Simulation summary

AgCuLi$_2$O$_4$ (Pmm2) by DFT (PBEsol) → energy of formation -0.83 eV/atom
Ge$_2$PtS$_2$Te$_2$ (C2/m) by BEEF-vdW (remark: doubtful: it includes the strain energy of another functional's geometry) → energy of formation -0.23 eV/atom
CuAgCo$_2$ (P3m1) by r2SCAN meta-GGA → energy of formation 0.20 eV/atom
WHfS$_4$ (P2$_1$) by DFT (PBEsol) → energy of formation -0.89 eV/atom
Y$_2$LaB$_6$ (R$\bar{3}$m) by RPA@r2SCAN (remark: doubtful: it includes the strain energy of another functional's geometry) → energy of formation -0.47 eV/atom
ScNbCo2 (P4/mmm) by r2SCAN meta-GGA (remark: doubtful: it includes the strain energy of another functional's geometry) → energy of formation -0.24 eV/atom
AlZr$_2$Sc (P4/mmm) by DFT (PBEsol) → energy of formation -0.29 eV/atom
TaO (Pm$\bar{3}$m) by AM05 (remark: doubtful: it includes the strain energy of another functional's geometry) → energy of formation -2.03 eV/atom
MnFe4Pt2Ni3 (P4mm) by PET-OMat-S (machine-learned potential) → energy of formation -0.10 eV/atom
Ga$_2$InRhSc$_4$ (R$\bar{3}$m) by r2SCAN+rVV10+SOC (remark: doubtful: it includes the strain energy of another functional's geometry) → energy of formation -0.71 eV/atom
Ta2Mo4RuIr (Pmmm) by optB88-vdW (remark: doubtful: it includes the strain energy of another functional's geometry) → energy of formation -0.13 eV/atom
ZnPS$_3$ (R$\bar{3}$), sheet, layer number N = 1 by SevenNet-l3i5+D3(BJ) (machine-learned potential) → energy of formation -0.46 eV/atom